First-principles data

hydroxylated (001) face of monoclinic-phase ZrO2 with bridge-bonded OH at an areal density of 7.5 nm⁻², band of the bend of OH bonded to two Zr (mixed with the antisymmetric Zr-O stretch of OH bonded to two Zr; the 3rd highest in wavenumber of 4 such; 4 modes per cell), in-plane cell area of 1.1 nm² by r2SCAN+rVV10 (remark: such values missed their lab check in r2SCAN+rVV10; less sure, as it couples to atoms that were held) => harmonic wavenumber (intensity-weighted mean) 584 cm-1
α-cristobalite SiO2(101) with 4.9 single silanols per nm², band of the bend of OH bonded to Hf and Si (mixed with the Si-O stretch of O bonded to Hf and Si; 2 modes per cell) at the reacting site after the step O-HfBr3* + NH3 → O-HfBr2(NH2)* + HBr (earlier: HfBr4 binds at O-H and loses Br as HBr), 1.6 nm² cell by rev-vdW-DF2 (remark: such values missed their lab check in r2SCAN+rVV10; the product may have lower forms) => harmonic wavenumber (intensity-weighted mean) 1007 cm-1
H-terminated Si(110) (apart from the reaction site), band of the umbrella of GeH3 bonded to Ge (one mode per cell) at the reacting site after the step GeH4(g) → GeH3* + H* (at two bonded surface atoms (bare Ge and bare Ge)), in-plane cell area of 1.3 nm² by rev-vdW-DF2 (remark: the product may have lower forms) => harmonic wavenumber 748 cm-1
Rh(111) (clean), band of the antisymmetric Ti-Cl stretch of Cl bonded to Rh and Ti (one mode per cell) at the reacting site before the step TiCl3* → TiCl2* + Cl* (earlier: TiCl4 dissociates at its bond to Cl), in-plane cell area of 1.0 nm² by r2SCAN+rVV10 (remark: such values missed their lab check in r2SCAN+rVV10) => harmonic wavenumber 365 cm-1
amorphous Si3N4 with 4.3 NH2/nm² and 4.3 NH/nm², band of the Si-N stretch of NH2 bonded to Si (the lower in wavenumber of 2 such; 2 modes per cell) at the reacting site after the step N-H* + SiMe3(NMe2) → N-SiMe3* + HNMe2, in-plane cell area of 1.2 nm² by rev-vdW-DF2 (remark: such values missed their lab check in r2SCAN+rVV10; one small patch, and a learned potential made the glass; the product may have lower forms) => harmonic wavenumber (intensity-weighted mean) 783 cm-1
a-InGaZnO4 with 6.9 surface OH sites per nm², band of the Mo-Cl stretch of Cl bonded to Mo (mixed with the In-O stretch of OH bonded to Ga and In; one mode per cell) at the reacting site before the step O-MoO2Cl* + H2O → O-MoO2(OH)* + HCl (earlier: MoO2Cl2 binds at O-H and loses Cl as HCl), in-plane cell area of 1.2 nm² by r2SCAN+rVV10 (remark: such values missed their lab check in r2SCAN+rVV10; one small patch, and a learned potential made the glass; less sure, as it couples to atoms that were held) => harmonic wavenumber 398 cm-1, harmonic wavenumber with D in place of H 391 cm-1
hydroxylated α-Al2O3(0001) surface with 15.3 bridging OH groups per nm², band of the skeletal bend at C bonded to three C and Ru (the lower in wavenumber of 2 such; one mode per cell) at the reacting site after the step Ru(dmbd)(CO)3 → Ru(dmbd)(CO)2* + CO (dmbd = 2,3-dimethylbutadiene), in-plane cell area of 1.4 nm² by rev-vdW-DF2 (remark: such values missed their lab check in r2SCAN+rVV10; the product may have lower forms) => harmonic wavenumber 439 cm-1
zinc-blende AlAs (space group F-43m), C on As's site next to Si on Al's site, charge 0, C3v symmetry, local vibrational mode: the highest of 5 found about its light atoms, mainly a stretch of Si-C by RPBE at r2SCAN's lattice (remark: further local modes may be missing) => harmonic wavenumber (64-site cell, one k-point) 641 cm-1
4H-carborundum, complex formed by a C interstitial and Mg on the Si site, 4H polytype, charge +1, Cs symmetry, local vibrational mode: the 3rd highest of 8, mostly of atoms other than the defect's C and Mg by PBEsol at r2SCAN's lattice (remark: may lie within the host's longitudinal optical band) => harmonic wavenumber 964 cm-1
Ru(0001) (clean), band of the rock of CH3 bonded to three Ru (6 modes per cell) at the reacting site after the step AlMe2* → AlMe* + Me* (earlier: AlMe3 monomer dissociates at its bond to Me), in-plane cell area of 1.0 nm² by rev-vdW-DF2 (remark: such values missed their lab check in r2SCAN+rVV10; one Me had left the Al atom beforehand, which the equation doesn't show; the product may have lower forms) => harmonic wavenumber (intensity-weighted mean) 447 cm-1
TiN(111) with a full layer of NH in place of the next N layer, band of the bend of NH bonded to three Ti (the 3rd highest in wavenumber of 3 such; 11 modes per cell), in-plane cell area of 0.9 nm² by PBEsol (remark: such values missed their lab check in r2SCAN+rVV10; an idealized termination) => harmonic wavenumber (intensity-weighted mean) 487 cm-1
cubic Y2O3 (space group Ia-3), Al on Y's site next to N on O's site, charge +2, C1 symmetry, local vibrational mode: the highest of 5, mainly a stretch of O-N by HSE06 at r2SCAN's lattice (remark: its lab check passed, but had no case like this) => harmonic wavenumber 1035 cm-1